PBEsol with spin–orbit coupling run on Ta5Al3C (P63/mcm, #193) finished: Eliashberg coupling constant λ = 0.35, relative contribution of the three lowest phonon branches to λ = 12 %, superconducting Tc = 0.00 K, superconducting Tc from anisotropic theory = 0.13 K, electronic specific heat coefficient γ including electron-phonon enhancement = 11 mJ/(K² mol of formula units), spin-summed density of states at the Fermi energy = 0.38 per eV per atom
r2SCAN meta-GGA run on Sr2NbO4 (I4/mmm, #139) finished: shortest Nb–O bond length = 2.00 Å, shortest Sr–O bond length = 2.42 Å
r2SCAN meta-GGA run on CaMg2Au (Cmcm, #63) finished: average on-site force constant of Ca = 54 N/m, average on-site force constant of Mg = 58 N/m, average on-site force constant of Au = 68 N/m
r2SCAN+U+rVV10 run on Cs2CrCl4 (I4/mmm, #139) finished: formation energy = -1.94 eV/atom
r2SCAN meta-GGA run on Ag2Hf(BO3)2 (C2/m, #12) (remark: has imaginary modes; without LO-TO splitting) finished: highest optical phonon frequency at Γ = 1285 1/cm
r2SCAN meta-GGA run on BaGeB2S6 (P1) finished: maximum thickness-shear electromechanical coupling coefficient k² = 7.1 %, highest e31,f under substrate clamping = 0.66 C m⁻², maximum energy harvesting figure of merit = 4.7 GPa
r2SCAN meta-GGA run on La6Ni6P17 (I-43m, #217) finished: ρ(300 K) = 91.0 μΩ·cm
PBEsol+U run on MnSb2F12 (P-1) (remark: without LO-TO splitting) finished: highest optical phonon frequency at Γ = 681 1/cm
r2SCAN meta-GGA run on BaAgSF (P4/nmm, #129) finished: wavenumber of the most intense Raman band = 63 1/cm, strongest Raman peak area as % of total spectral area = 37, scattering efficiency per unit path length and solid angle of the strongest Raman peak = 340 ×10⁻⁹ per cm per sr, combined scattering efficiency of all Raman-active modes = 910 ×10⁻⁹ per cm per sr, orientationally averaged clamped-ion permittivity = 4.69
r2SCAN meta-GGA run on Bi2SiO5 (C2/c, #15), 300 K finished: phonon thermal conductivity along the a axis = 1.2 W m-1 K-1, κL along b = 1.2 W m-1 K-1, lattice thermal conductivity along the c axis = 1.2 W m-1 K-1
r2SCAN meta-GGA run on ZnMnGa4S8 (C2, #5), 600 K finished: 50% quantile of the κL-weighted phonon frequency distribution for a 100 nm grain size = 55 1/cm, 90% quantile of the κL-weighted phonon frequency distribution for a 100 nm grain size = 92 1/cm
HSE06 with spin–orbit coupling run on RbPbPS4 (P212121), electrons finished: Seebeck coefficient at 300 K and a carrier concentration of 1e+18 cm⁻³ = -553 μV/K, Seebeck coefficient at 300 K and a carrier concentration of 1e+19 cm⁻³ = -355 μV/K, Seebeck coefficient at 300 K and a carrier concentration of 1e+20 cm⁻³ = -161 μV/K, Seebeck coefficient at 300 K and a carrier concentration of 1e+21 cm⁻³ = -48 μV/K
r2SCAN+rVV10 and r2SCAN run on Sn4Se3S (Pm, #6) (remark: signs depend on the cell's orientation) finished: piezo coefficient d31 = -6.4 pC/N, piezo coefficient d32 = 0.9 pC/N, piezo coefficient d33 = 7.9 pC/N, piezo coefficient d35 = 1.1 pC/N
r2SCAN+rVV10 run on Mo2TeSe3 (P3m1, #156), 300 K finished: size of cubic forces relative to harmonic forces in per cent for classical thermal motion = 13, 4ph percentage of the scattering rate of heat-carrying modes = 2, percentage contribution of tunneling to thermal conductivity = 0.00
r2SCAN with spin–orbit coupling run on Ba4O3 (P-43m, #215), p-type conduction (remark: The undoped crystal's own electrons and holes change the coefficient by 10 μV/K or more up to 10¹⁸ per cm³ at 300 K, up to 10¹⁹ at 600 K and up to 10²⁰ at 900 K, and the second set's often at heavier doping and lower temperature too. Those values, of which some even have their sign reversed, hang on the gap, and on giving electrons and holes the same relaxation time. r2SCAN usually makes a gap too narrow. HSE06 gives these bands a gap of 0.46 eV) finished: maximum PF/τ at 300 K with a Seebeck coefficient of at least 100 μV/K in magnitude = 13 ×10¹⁰ W/(m K² s)
r2SCAN with spin–orbit coupling run on ZnMoN2 (P63mc) (remark: The undoped crystal's own electrons and holes change the coefficient by 10 μV/K or more up to 10¹⁹ per cm³ at 300 K, up to 10²⁰ at 600 K and up to 10²⁰ at 900 K, and the second set's often at heavier doping and lower temperature too. Those values, of which some even have their sign reversed, hang on the gap, and on giving electrons and holes the same relaxation time. r2SCAN usually makes a gap too narrow. HSE06 gives these bands a gap of 0.53 eV) finished: intrinsic Seebeck coefficient at 300 K = -94 μV/K, intrinsic Seebeck coefficient at 600 K = -97 μV/K, intrinsic Seebeck coefficient at 900 K = -92 μV/K
r2SCAN+U run on Na2Ni(SeO4)2·2H2O (P-1, #2) finished: u_rms(H) along a at 298 K = 0.175 Å, rms displacement of H along the b axis at 298 K = 0.173 Å, square root of the c-axis mean-square displacement (MSD) of H at 298 K = 0.151 Å, u_rms(Se) along a at 298 K = 0.081 Å, rms displacement of Se along the b axis at 298 K = 0.090 Å, square root of the c-axis mean-square displacement (MSD) of Se at 298 K = 0.090 Å
r2SCAN meta-GGA run on SnNbS2 (P63/mmc) finished: transition temperature Tc calculated with μ* set to 0.10 = 1.8 K, transition temperature Tc calculated with μ* set to 0.16 = 0.68 K
r2SCAN meta-GGA run on SrGe4O9 (P321, #150) finished: F_vib including zero-point energy at 50 K = 76 meV per atom, F_vib including zero-point energy at 100 K = 74 meV per atom, F_vib including zero-point energy at 200 K = 65 meV per atom, F_vib including zero-point energy at 298 K = 49 meV per atom, F_vib including zero-point energy at 600 K = -34 meV per atom, F_vib including zero-point energy at 1000 K = -198 meV per atom
DFT (PBEsol) run on CoNi2ZnN (P4/mmm) finished: spin-resolved plasma frequency (majority channel) = 2.6 eV, majority-spin density of states at the Fermi level = 0.21 per eV per atom, majority-spin electron–phonon coupling constant λ = 0.69, λtr (majority spin) = 0.57, ωp for minority-spin electrons = 1.9 eV, minority-spin density of states at the Fermi level = 0.45 per eV per atom
r2SCAN and r2SCAN+rVV10 run on Cs2Pt3S4 (Fmmm, #69) finished: electronic part of the relative permittivity (εel) = 5.88, ionic part of the relative permittivity = 2.57, refractive index n = 2.42, n_max − n_min = 0.565, R (below Eg) = 0.173, electronic polarizability volume = 34.9 Å³ per formula unit
r2SCAN+rVV10 run on HfGeTe4 (Cmc21), at 600 K finished: median vg of heat-carrying phonons along the κ_max direction = 1.4 km/s, median lifetime of phonons carrying heat along the best-conducting direction = 10 ps
r2SCAN with spin–orbit coupling run on YbHgSn (P63mc) (remark: The undoped crystal's own electrons and holes change the coefficient by 10 μV/K or more up to 10²¹ per cm³ at 300 K, up to 10²¹ at 600 K and up to 10²¹ at 900 K, and the second set's often at heavier doping and lower temperature too. Those values, of which some even have their sign reversed, hang on the overlap, and on giving electrons and holes the same relaxation time. r2SCAN can close a real gap) finished: undoped thermopower at 300 K with ∇T along a = -55 μV/K, undoped thermopower at 600 K with ∇T along a = -70 μV/K, undoped thermopower at 900 K with ∇T along a = -74 μV/K, c-axis Seebeck coefficient αc (undoped, T = 300 K) = -40 μV/K, c-axis Seebeck coefficient αc (undoped, T = 600 K) = -70 μV/K, c-axis Seebeck coefficient αc (undoped, T = 900 K) = -80 μV/K
r2SCAN meta-GGA run on MgMoO4 (Cmcm), at 300 K finished: frequency at 50% cumulative lattice thermal conductivity = 83 1/cm, frequency at 90% cumulative lattice thermal conductivity = 242 1/cm
HSE06 hybrid DFT run on trigonal Te, tellurium 3d5/2 core state finished: binding energy relative to the valence band maximum = 569.78 eV
HSE06 hybrid DFT run on Cr2UO6 (P-31m) finished: electronic part of the relative permittivity (εel) = 5.87, refractive index n = 2.42, n_max − n_min = 0.069, R (below Eg) = 0.173, electronic polarizability volume = 14.8 Å³ per formula unit
r2SCAN+rVV10 run on CsCeCdSe3 (Cmcm), at 300 K finished: size of cubic forces relative to harmonic forces in per cent for classical thermal motion = 22, 4ph percentage of the scattering rate of heat-carrying modes = 16, percentage contribution of tunneling to thermal conductivity = 7
r2SCAN meta-GGA run on AgCrSe2 (R3m, #160) finished: local magnetic moment on Cr = 2.97 μ_B; vs observed: ordered moment = 2.7 μB (for Cr, neutron diffraction)
r2SCAN meta-GGA run on La3MgAlS7 (P63, #173) finished: E above hull = 0.0 meV per atom, cohesion energy = 5.30 eV/atom, calculated density = 4.13 g/cm^3
r2SCAN with spin–orbit coupling run on SnSbBS4 (P21, #4) finished: Seebeck coefficient along the maximum-conductivity direction at zero doping and T = 900 K = -760 μV/K, 900 K undoped thermopower along the axis of second-highest σ = 81 μV/K, intrinsic Seebeck coefficient along the least conductive principal axis at 900 K = -474 μV/K
r2SCAN meta-GGA run on MgS (R3m, #160) finished: refractive index n⊥ for polarisation normal to c = 1.936, n (E ∥ c) = 1.946; vs observed: MgS (Fm-3m): refractive index = 2.271 (at 589 nm, 298 K); MgS (halite structure, Fm-3m): refractive index = 2.27 (at 589 nm)
r2SCAN meta-GGA run on Na3Y3(BO3)4 (P63mc) (remark: without LO-TO splitting) finished: highest optical phonon frequency at Γ = 1400 1/cm